Simulation summary

DFT-r2SCAN gives Mg5CuAu4 (space group P4/mmm, tetragonal) a permittivity at 633 nm (ε1) of -30 and a permittivity at 633 nm (ε2) of 14.

r²SCAN+rVV10 predicts that Ba2In2SnBi4 (space group C2/m, monoclinic) has a permittivity at 633 nm (ε1) of 3.6 and a permittivity at 633 nm (ε2) of 26.

DFT-r2SCAN predicts that Mg3Rh2Sn2 (space group R-3m, rhombohedral) has a permittivity at 633 nm (ε1) of 3.1 and a permittivity at 633 nm (ε2) of 17.

DFT-r2SCAN predicts that Ba3Ga4Ge2 (space group C2/m) has a permittivity at 633 nm (ε1) of 5.4 and a permittivity at 633 nm (ε2) of 17.